YRhSn (space group #62) by DFT (r2SCAN) => average atomic basin volume of yttrium from Bader analysis 15.7 Å^3, average atomic basin volume of rhodium from Bader analysis 24.7 Å^3, average atomic basin volume of tin from Bader analysis 23.1 Å^3
NiNb2Te2O10 (space group #2) by r2SCAN+U => average atomic basin volume of nickel from Bader analysis 9.1 Å^3, average atomic basin volume of niobium from Bader analysis 9.3 Å^3, average atomic basin volume of tellurium from Bader analysis 16.6 Å^3, average atomic basin volume of oxygen from Bader analysis 13.0 Å^3
LaPuH2Cl4 (space group #187) by r2SCAN+rVV10 => average atomic basin volume of lanthanum from Bader analysis 19.2 Å^3, average atomic basin volume of plutonium from Bader analysis 19.3 Å^3, average atomic basin volume of hydrogen from Bader analysis 7.6 Å^3, average atomic basin volume of chlorine from Bader analysis 30.0 Å^3
ThBi (space group Pm-3m) by r2SCAN+rVV10 => average atomic basin volume of thorium from Bader analysis 26.7 Å^3, average atomic basin volume of bismuth from Bader analysis 34.1 Å^3
CaEu2AsCl3 (space group #123) by r2SCAN+rVV10 => average atomic basin volume of calcium from Bader analysis 14.6 Å^3, average atomic basin volume of europium from Bader analysis 20.5 Å^3, average atomic basin volume of arsenic from Bader analysis 39.7 Å^3, average atomic basin volume of chlorine from Bader analysis 34.3 Å^3
La3ScS6 (space group #58) by DFT (r2SCAN) => average atomic basin volume of lanthanum from Bader analysis 20.5 Å^3, average atomic basin volume of scandium from Bader analysis 10.3 Å^3, average atomic basin volume of sulfur from Bader analysis 27.5 Å^3
Li4SrIn8 (space group #139) by DFT (r2SCAN) => average atomic basin volume of lithium from Bader analysis 3.8 Å^3, average atomic basin volume of strontium from Bader analysis 21.3 Å^3, average atomic basin volume of indium from Bader analysis 32.3 Å^3
TiMnRhPt (space group #216) by DFT (r2SCAN) => average atomic basin volume of titanium from Bader analysis 9.2 Å^3, average atomic basin volume of manganese from Bader analysis 10.6 Å^3, average atomic basin volume of rhodium from Bader analysis 18.3 Å^3, average atomic basin volume of platinum from Bader analysis 21.4 Å^3
RbH3 (space group R3m) by DFT (r2SCAN) => average atomic basin volume of rubidium from Bader analysis 30.8 Å^3, average atomic basin volume of hydrogen from Bader analysis 12.5 Å^3
Tl6CdF8 (space group R-3) by DFT (r2SCAN) => average atomic basin volume of thallium from Bader analysis 29.9 Å^3, average atomic basin volume of cadmium from Bader analysis 14.1 Å^3, average atomic basin volume of fluorine from Bader analysis 15.4 Å^3
LiLaZn2Ge2 (space group #164) by DFT (r2SCAN) => average atomic basin volume of lithium from Bader analysis 3.6 Å^3, average atomic basin volume of lanthanum from Bader analysis 23.0 Å^3, average atomic basin volume of zinc from Bader analysis 17.5 Å^3, average atomic basin volume of germanium from Bader analysis 26.3 Å^3
K3PrEr2Se6 (space group #12) by r2SCAN+rVV10 => average atomic basin volume of potassium from Bader analysis 21.3 Å^3, average atomic basin volume of praseodymium from Bader analysis 20.5 Å^3, average atomic basin volume of erbium from Bader analysis 15.8 Å^3, average atomic basin volume of selenium from Bader analysis 38.5 Å^3
La3Al2Ge4 (space group #12) by DFT (r2SCAN) => average atomic basin volume of lanthanum from Bader analysis 24.0 Å^3, average atomic basin volume of aluminum from Bader analysis 14.6 Å^3, average atomic basin volume of germanium from Bader analysis 28.3 Å^3
La4Ni2In3 (space group #10) by DFT (r2SCAN) => average atomic basin volume of lanthanum from Bader analysis 24.7 Å^3, average atomic basin volume of nickel from Bader analysis 19.9 Å^3, average atomic basin volume of indium from Bader analysis 33.4 Å^3
Fe2MnSb (space group #225) by DFT (r2SCAN) => average atomic basin volume of iron from Bader analysis 12.4 Å^3, average atomic basin volume of manganese from Bader analysis 11.6 Å^3, average atomic basin volume of antimony from Bader analysis 19.2 Å^3
Mg3Rh2PtIn3 (space group #189) by DFT (r2SCAN) => average atomic basin volume of magnesium from Bader analysis 5.8 Å^3, average atomic basin volume of rhodium from Bader analysis 23.9 Å^3, average atomic basin volume of platinum from Bader analysis 30.4 Å^3, average atomic basin volume of indium from Bader analysis 21.1 Å^3